DFT results

* BiTeCl (space group P63mc), -1% biaxial strain in the (0001) plane: revPBE+D3(BJ) ΔE vs. the undeformed cell 1.128 meV/atom, average in-plane stress (tensile positive) -0.578 GPa
* ordered Cd0.5Zn0.5O (space group R3m), -1% biaxial strain in the (0001) plane: PBE+D3(BJ) ΔE vs. the undeformed cell 1.352 meV/atom, average in-plane stress (tensile positive) -1.544 GPa
* HfS2, sheet, +4% uniaxial strain along a shortest lattice vector, other dimensions held: GGA-PBEsol ΔE vs. the undeformed cell 14.22 meV/atom, in-plane uniaxial stress (+ tensile, − compressive) 3.017 N/m
* CeNi4Si (space group Cmmm), +0.75% biaxial strain in the (001) plane: SevenNet-l3i5 (machine-learned potential) ΔE vs. the undeformed cell 1.034 meV/atom, average in-plane stress (tensile positive) 1.592 GPa